| crystal | system | theory | remark | 0 K thermochemical threshold energy [eV] |
|---|---|---|---|---|
| electron attachment to an isolated HfCl3(NCO) molecule with dissociation into neutral HfCl3 and the NCO⁻ anion | - | ωB97M-V//ωB97X-D3(BJ) | not checked against measurements | 1.94 |
| gas-phase EI fragmentation pathway AsFCl2 + e⁻ → AsFCl + Cl⁺ + 2e⁻ | - | B2GP-PLYP-D3(BJ)//ωB97X-D3(BJ) | not checked against measurements | 16.14 |
| gas-phase dissociative electron attachment e⁻ + NMe3 → NMe2⁻ + CH3 | parent molecule: trimethylamine | CCSD(T)//ωB97X-D3(BJ) | not checked against measurements | 2.79 |
| the gas-phase dissociative ionization e⁻ + OiPr → iPr + O⁺ + 2 e⁻ | parent molecule: isopropoxyl radical | B2GP-PLYP-D3(BJ)//ωB97X-D3(BJ) | not checked against measurements | 17.44 |
| gas-phase dissociative electron attachment e⁻ + GeCl3(acac) → GeCl3 + acac⁻ | acac: acetylacetonato | r²SCAN-D4//ωB97X-D3(BJ) | not checked against measurements | 0.14 |
| the gas-phase ion-pair formation e⁻ + LaF → La⁺ + F⁻ + e⁻ | - | r²SCAN-D4//ωB97X-D3(BJ) | not checked against measurements; an atom's spin-orbit lowering may be too small | 8.86 |
| gas-phase ion-pair dissociation e⁻ + SiHBrI2 → SiBrI2⁺ + H⁻ + e⁻ | - | CCSD(T)//ωB97X-D3(BJ) | not checked against measurements | 10.20 |
| gas-phase EI fragmentation pathway BHBr + e⁻ → BH + Br⁺ + 2e⁻ | - | PBE0-D3(BJ)//ωB97X-D3(BJ) | not checked against measurements | 15.75 |
| the gas-phase dissociative electron attachment e⁻ + MoCpMe2 → MoCpMe + CH3⁻ | - | PBE0-D3(BJ)//ωB97X-D3(BJ) | not checked against measurements; a ground state's spin is unsure | 2.40 |
| gas-phase ion-pair formation e⁻ + GaBr3(NCMe) → GaBr2(NCMe)⁺ + Br⁻ + e⁻ | NCMe: acetonitrile | ωB97M-V//ωB97X-D3(BJ) | not checked against measurements | 6.66 |
| gas-phase dissociative electron attachment e⁻ + Ru(allyl)Br(CO) → Ru(allyl)(CO) + Br⁻ | - | ωB97M-V//ωB97X-D3(BJ) | not checked against measurements | 0.06 |
| gas-phase reaction e + CoCl(NH2) → NH2⁺ + CoCl + 2e | - | ωB97M-V//ωB97X-D3(BJ) | not checked against measurements; unsure, as CCSD(T) disagrees | 14.38 |